Simulation summary

At the DFT (r2SCAN) level, the (010) surface of NbO8Ti2V in No. 44 (9.8 Å thin film) shows an electron work function of 5.45 eV.
According to HSE12s, Ag4PdZn5 in No. 123 has a calculated E_gap of 0.00 eV.
At the DFT (r2SCAN) level, the Pb_Al defect in ordered Sc0.25In0.25Al0.5N in No. 12 (substituted fraction x = 1/8) shows a lattice parameter a of 10.35 Å, a lattice parameter b of 3.116 Å, a lattice parameter c of 5.362 Å, a mean dopant-site bond length (CN = 6) of 2.327 Å and a relative change in mean atomic volume of 5.299 %.
According to rev-vdW-DF2, a two-dimensional crystal of Br6Mg2V in No. 12 (1 monolayer) has an E_form of -1.48 eV per atom.
At the DFT-PBEsol level, the Mg_i^{×} defect in MgYZn4 in No. 191 (supercell size: 36 atoms) shows an average DOS within approximately ±0.4 eV of the Fermi level of 0.457 states/eV per atom.
According to DFT-PBEsol, a neutral Co vacancy in MnCoPtZn in F-43m (32-atom cell, from the pure elements) has an E_f of 0.82 eV.
At the DFT-PBEsol level, the Cr_Sb defect in Sb2SnTe4 in No. 166 (substituted fraction x = 1/8) (remark: doubtful: it includes the strain energy of another functional's geometry) shows a substitution energy E_sub of 0.32 eV.
According to TM, theta-TaN in P-6m2 has an average DOS within approximately ±0.4 eV of the Fermi level of 0.047 states/eV per atom.
According to HSEsol, the (10-10) surface of C3TaTi2 in No. 164 (10.7 Å thin film) (remark: doubtful: it includes the strain energy of another functional's geometry) has an E_surf of 4.24 J/m2.
At the DFT-PBEsol level, BaPd2Au4 in I4/mmm shows a bulk elastic modulus of 120 GPa.
At the GAM level, Ca2Ga3Ni2 in No. 12 shows an E_form of -0.32 eV per atom.
According to HSEsol, the (11-20) surface of BiCuS2 in No. 166 (10.4 Å thin film) has a calculated E_gap of 1.28 eV. As measured, bulk BiCuS2 (Pnma) has a band gap of 1.65 eV.
At the hybrid DFT (HSE06) level, the Sc_i^{×} defect in Ba2O6RuSc in No. 225 (30-atom cell, chemical potentials of the pure elements) (remark: not the ground state; doubtful: it includes the strain energy of another functional's geometry) shows an E_f of -2.01 eV.
At the rVV10 level, the S_Se^{×} defect (site 3 of 7) in Pt3S3Se7Sn2 in No. 156 (45-atom cell, chemical potentials of the pure elements) shows an E_f of -0.34 eV.
At the evGW@r2SCAN level, Cu2SSiTe3Zn in No. 8 shows a calculated maximum gap around the Fermi energy of 0.854 eV and a calculated E_LUMO − E_HOMO of 0.854 eV.
At the HSE03 level, the In_Ti defect in cubic Laves phase Co2Ti (substituted fraction x = 1/8) shows an average DOS within approximately ±0.4 eV of the Fermi level of 0.947 states/eV per atom.
At the HSE12s level, the (101) surface of Nb4SiBi2 in I4/mcm (11.1 Å film) shows an average DOS within approximately ±0.2 eV of the Fermi level of 0.579 states/eV per atom.
According to SevenNet-l3i5+D3(BJ) (machine-learned potential), Sb2SeTe2 in No. 12 has a Hill shear modulus of 15.47 GPa, a Hill-averaged Young's modulus of 39.94 GPa and a Poisson's ratio (Hill) of 0.291.
According to r2SCAN+D3(BJ)-ATM, the (010) surface of CdCu2S3SeSi in No. 8 (11.6 Å thin film) has a conduction band minimum below the vacuum level of 4.12 eV.
At the PBEsol+DMFT level, the (11-20) surface of GeRuTa in No. 187 (4.3 Å thin film) shows a largest persistent d-electron local moment in the paramagnet of 0.083 Bohr magnetons, a highest instantaneous on-site magnetic moment of the d electrons of 1.530 Bohr magnetons and a mass enhancement m*/m of 1.083.
At the DFT-PBEsol level, Au3Cu in No. 12 shows an average DOS within approximately ±0.4 eV of the Fermi level of 0.305 states/eV per atom.
According to vdW-DF-C09, the (0001) surface of Ni2Rh7 in No. 162 (12.8 Å thin film) has a calculated E_gap of 0.00 eV.
At the hybrid DFT (HSE06) level, the V_Rh^{×} defect (14-fold site) in AuRh4Ti3 in No. 166 (32-atom cell, chemical potentials of the pure elements) (remark: doubtful: it includes the strain energy of another functional's geometry) shows an E_f of 2.53 eV.
According to CAM-B3LYP, the N_O defect (site 2 of 3) in O4S3Y4 in No. 38 (substituted fraction x = 1/12) (remark: doubtful) has a calculated maximum gap around the Fermi energy of 3.049 eV.
According to r2SCAN+SOC, the (101) surface of AgAl3 in P4/nmm (11.3 Å film) (remark: doubtful: it includes the strain energy of another functional's geometry) has an E_surf of 0.90 J/m2.
According to r2SCAN+rVV10, the (100) surface of CFeLaN in No. 129 (5.4 Å thin film) has a calculated E_gap of 0.00 eV.
According to DFT-PBEsol, the Sb_Ni defect (site 2 of 2) in CaNi4O8 in No. 166 (substituted fraction x = 1/8) has an average DOS within approximately ±0.4 eV of the Fermi level of 0.489 states/eV per atom, a spin polarization near the Fermi level of 39.54 %, a total magnetization of the cell of 4.831 Bohr magnetons and a maximum local spin moment of 1.449 Bohr magnetons.
At the DFT (r2SCAN) level, the (100) surface of ordered Cd0.5Zn0.5S in No. 115 (5.9 Å thin film) shows a calculated lowest direct bandgap of 2.336 eV.
According to hybrid DFT (HSE06), the (001) surface of Ni2SbSn in No. 59 (13.5 Å thin film) (remark: doubtful) has an electron work function of 4.38 eV.
According to DFT-PBEsol, the (111) surface of L12 Fe3Ni in No. 221 (8.0 Å thin film) has a mean nearest-neighbour (NN) spacing of 2.465 Å, an extent of the slab's atomic coordinates along the surface normal of 6.246 Å and a shortest nearest-neighbor distance of 2.456 Å.
According to DFT-PBEsol, the (101) surface of Mo2Ti3Zn in No. 123 (6.0 Å thin film) (remark: doubtful: the average over energy may be far from the value at the Fermi level itself, and can even change the other way) has an average DOS within approximately ±0.2 eV of the Fermi level of 1.133 states/eV per atom.
According to DFT (r2SCAN), a neutral La vacancy in La2Ag3GaAl4 in P-4m2 (30-atom cell) has an average DOS within approximately ±0.4 eV of the Fermi level of 0.457 states/eV per atom.